CaLiN (space group Pnma), T = 600 K
functional: r²SCAN
lattice thermal conductivity κ_L: 4.4 W m⁻¹ K⁻¹
κ_L (isotopically pure): 4.4 W m⁻¹ K⁻¹
κ_lat (grain size 100 nm): 3.7 W m⁻¹ K⁻¹
thermal diffusivity due to phonons: 1.6 mm²/s
C_V per unit volume: 2.75 MJ/(m³ K)
heat-capacity-weighted anharmonic linewidth-to-frequency ratio in percent: 4.7

BaPdP2O8 (space group R-3), T = 600 K
functional: r²SCAN
a-axis phonon thermal conductivity κ_ph: 3.0 W m⁻¹ K⁻¹
κ_lat (b axis): 3.0 W m⁻¹ K⁻¹
lattice thermal conductivity along the c axis: 1.6 W m⁻¹ K⁻¹

perovskite lutetium manganite, T = 300 K
functional: r2SCAN+U
a-axis phonon thermal conductivity κ_ph: 3.9 W m⁻¹ K⁻¹
κ_lat (b axis): 4.7 W m⁻¹ K⁻¹
lattice thermal conductivity along the c axis: 4.6 W m⁻¹ K⁻¹

Pd4TiZrHfAs4 (space group Pm), T = 300 K
functional: r²SCAN
remark: metallic, and in good metals electrons carry most of the heat; the lattice part leaves out scattering by electrons, so may be too high
a-axis phonon thermal conductivity κ_ph: 2.4 W m⁻¹ K⁻¹
κ_lat (b axis): 3.1 W m⁻¹ K⁻¹
lattice thermal conductivity along the c axis: 3.1 W m⁻¹ K⁻¹

Ta2Ca3O8 (space group C2/c), T = 300 K
functional: r²SCAN
lattice thermal conductivity κ_L: 1.9 W m⁻¹ K⁻¹
κ_L (isotopically pure): 1.9 W m⁻¹ K⁻¹
κ_lat (grain size 100 nm): 1.7 W m⁻¹ K⁻¹
thermal diffusivity due to phonons: 0.85 mm²/s
C_V per unit volume: 2.28 MJ/(m³ K)
heat-capacity-weighted anharmonic linewidth-to-frequency ratio in percent: 5.1

CaSrTe2 (space group P4/mmm), T = 300 K
functional: r2SCAN+rVV10
lattice thermal conductivity κ_L: 7.6 W m⁻¹ K⁻¹
κ_L (isotopically pure): 7.7 W m⁻¹ K⁻¹
κ_lat (grain size 100 nm): 4.8 W m⁻¹ K⁻¹
thermal diffusivity due to phonons: 6.5 mm²/s
C_V per unit volume: 1.17 MJ/(m³ K)
heat-capacity-weighted anharmonic linewidth-to-frequency ratio in percent: 1.5

ZnMg3O4 (space group Cmmm), T = 300 K
functional: r²SCAN
lattice thermal conductivity κ_L: 19 W m⁻¹ K⁻¹
κ_L (isotopically pure): 20 W m⁻¹ K⁻¹
κ_lat (grain size 100 nm): 11 W m⁻¹ K⁻¹
thermal diffusivity due to phonons: 5.6 mm²/s
C_V per unit volume: 3.38 MJ/(m³ K)
heat-capacity-weighted anharmonic linewidth-to-frequency ratio in percent: 1.5

Be2GeSiP4 (space group I-4), T = 300 K
functional: r²SCAN
lattice thermal conductivity κ_L: 76 W m⁻¹ K⁻¹
κ_L (isotopically pure): 85 W m⁻¹ K⁻¹
κ_lat (grain size 100 nm): 18 W m⁻¹ K⁻¹
thermal diffusivity due to phonons: 41 mm²/s
C_V per unit volume: 1.86 MJ/(m³ K)
heat-capacity-weighted anharmonic linewidth-to-frequency ratio in percent: 0.25

Sr4LiSi4N8F (space group P4nc), T = 600 K
functional: r²SCAN
a-axis phonon thermal conductivity κ_ph: 2.9 W m⁻¹ K⁻¹
κ_lat (b axis): 2.9 W m⁻¹ K⁻¹
lattice thermal conductivity along the c axis: 4.0 W m⁻¹ K⁻¹

Li2W2O7 (space group P-1), at 300 K
functional: r²SCAN
a-axis phonon thermal conductivity κ_ph: 6.1 W m⁻¹ K⁻¹
κ_lat (b axis): 3.0 W m⁻¹ K⁻¹
lattice thermal conductivity along the c axis: 4.2 W m⁻¹ K⁻¹

ZnBeS2 (space group I-42d), at 300 K
functional: r²SCAN
a-axis phonon thermal conductivity κ_ph: 21 W m⁻¹ K⁻¹
κ_lat (b axis): 21 W m⁻¹ K⁻¹
lattice thermal conductivity along the c axis: 21 W m⁻¹ K⁻¹

samarium borate (space group P-1), T = 600 K
functional: r²SCAN
a-axis phonon thermal conductivity κ_ph: 1.9 W m⁻¹ K⁻¹
κ_lat (b axis): 1.9 W m⁻¹ K⁻¹
lattice thermal conductivity along the c axis: 1.9 W m⁻¹ K⁻¹